Calculated properties

compound, space group, method, remark, ΔE_mix vs. Cm ScInN2 and Cm ScAlN2 [meV atom⁻¹]
Sc3AlIn2N6, "Cm, #8", vdW-DF-cx, doubtful: it includes the strain energy of another functional's geometry, 40.08